Simulation summary

Task: estimate the DD-r2SCAN result for the zirconium–hydrogen complex (Zr_Hf–H_i) in monoclinic HfO2 (P2_1/c) (overall spin moment 0 μB when the defect charge is +1, 1 μB when it is 0) (remark: one charge is never the lowest (negative U); the host also self-traps holes; such values missed their lab check).
Answer: emission FWHM at 0 K for hole capture in charge state 0 0.55 eV

Q: What does DD-r2SCAN give for technetium on the gallium site in indium gallium zinc oxide (InGaZnO4) (P2/m) (with its cations ordered, net spin 3 μB at charge +1 and 4 μB at charge 0) (remark: such values missed their lab check)?
A: The emission FWHM at 0 K for hole capture in charge state 0 is 0.53 eV.

Q: What does HSE06 give for phosphorus on the oxygen site (P_O) in alpha-Al2O3 (overall spin moment 0 μB when the defect charge is +1, 1 μB when it is 0) (remark: a lower electronic state was found; such values missed their lab check)?
A: The 0 K emission peak width (FWHM) for capture of a CBM electron by the +1 charge state is 0.81 eV and the emission FWHM at 0 K for hole capture in charge state 0 is 0.55 eV.

Task: estimate the DD-r2SCAN result for interstitial C in alpha-quartz SiO2 (P3221) (net spin 1 μB at charge -1 and 0 μB at charge -2) (remark: such values missed their lab check).
Answer: emission FWHM at 0 K for hole capture in charge state -2 0.73 eV

Q: What does HSE06 give for iridium on the indium site (Ir_In) in zinc-blende InP (overall spin moment 0 μB when the defect charge is +2, 1 μB when it is +1) (remark: such values missed their lab check)?
A: The 0 K emission peak width (FWHM) for capture of a CBM electron by the +2 charge state is 0.14 eV.

Q: What does r2SCAN give for silicon on the nitrogen site (Si_N) in wurtzite GaN (P6_3mc) (overall spin moment 0 μB when the defect charge is +3, 1 μB when it is +2) (remark: it has rearranged away from the named sites; one charge is never the lowest (negative U); the same atoms are lower as another defect; such values missed their lab check)?
A: The 0 K emission peak width (FWHM) for capture of a CBM electron by the +3 charge state is 0.36 eV.

Task: estimate the HSE06 result for N on Si's site in zinc-blende SiGe (F-43m) (an ordered alloy, net spin 1 μB at charge 0 and 0 μB at charge -1, in a metastable form at charge -1) (remark: the same atoms are lower as another defect; such values missed their lab check).
Answer: 0 K emission peak width (FWHM) for capture of a CBM electron by the 0 charge state 0.07 eV and emission FWHM at 0 K for hole capture in charge state -1 0.07 eV

Q: What does HISS give for the boron–zinc complex (B_Si–Zn_Si) in diamond cubic Si (Fd-3m) (overall spin moment 1 μB when the defect charge is 0, 0 μB when it is -1) (remark: the spin is unsure; such values missed their lab check)?
A: The 0 K emission peak width (FWHM) for capture of a CBM electron by the 0 charge state is 0.18 eV and the emission FWHM at 0 K for hole capture in charge state -1 is 0.13 eV.

Q: What does r2SCAN give for Bi on Si's site in β-Si3N4 (P63/m) (net spin 0 μB at charge +1 and 1 μB at charge 0) (remark: one charge is never the lowest (negative U); such values missed their lab check)?
A: The 0 K emission peak width (FWHM) for capture of a CBM electron by the +1 charge state is 0.61 eV.

Q: What does DD-r2SCAN give for rhenium on the zirconium site (Re_Zr) in m-ZrO2 (overall spin moment 1 μB when the defect charge is +2, 2 μB when it is +1) (remark: the host also self-traps holes; such values missed their lab check)?
A: The emission FWHM at 0 K for hole capture in charge state +1 is 0.52 eV.

Q: What does DD-r2SCAN give for the beryllium–vacancy complex (Be_Al–V_Al) in wurtzite AlN (overall spin moment 0 μB when the defect charge is 0, 1 μB when it is -1) (remark: the spin is unsure; may be a broken-symmetry spin state; such values missed their lab check)?
A: The 0 K emission peak width (FWHM) for capture of a CBM electron by the 0 charge state is 0.42 eV and the emission FWHM at 0 K for hole capture in charge state -1 is 0.57 eV.

Task: estimate the HISS result for tellurium on the oxygen site (Te_O) in monoclinic Ga2O3 (O site with Ga coordination number 3 and average bond distance 1.91 Å, supercell moment 0 μB for charge +6, 1 μB for charge +5, metastable atomic arrangement for charge +6) (remark: it has rearranged away from the named sites; the same atoms are lower as another defect; one charge is never the lowest (negative U); an unsure charge correction; such values missed their lab check).
Answer: 0 K emission peak width (FWHM) for capture of a CBM electron by the +6 charge state 0.53 eV

Task: estimate the HSE06 result for the fluorine–vacancy complex (F_C–V_Si) in 4H-SiC (Si on h and C on k, m = 2 μB at charge +1, m = 1 μB at charge 0, q = 0 in a metastable configuration) (remark: such values missed their lab check).
Answer: emission FWHM at 0 K for hole capture in charge state 0 0.37 eV

Q: What does HISS give for magnesium on the hafnium site (Mg_Hf) in ordered Hf0.5Zr0.5O2 (Pc) (total magnetization (μB): 1 for q = +1, 0 for q = 0, metastable minimum for q = 0) (remark: the same atoms are lower as another defect; such values missed their lab check)?
A: The 0 K emission peak width (FWHM) for capture of a CBM electron by the +1 charge state is 0.63 eV.

Q: What does HISS give for phosphorus on the oxygen site (P_O) in bixbyite In2O3 (overall spin moment 1 μB when the defect charge is +2, 0 μB when it is +1) (remark: it has rearranged away from the named sites; one charge is never the lowest (negative U); the host also self-traps holes; such values missed their lab check)?
A: The emission FWHM at 0 K for hole capture in charge state +1 is 0.43 eV.

Task: estimate the HSE06 result for a selenium substitutional (Se_Ge) in diamond-cubic Ge (overall spin moment 1 μB when the defect charge is +1, 0 μB when it is 0) (remark: such values missed their lab check).
Answer: 0 K emission peak width (FWHM) for capture of a CBM electron by the +1 charge state 0.03 eV and emission FWHM at 0 K for hole capture in charge state 0 0.04 eV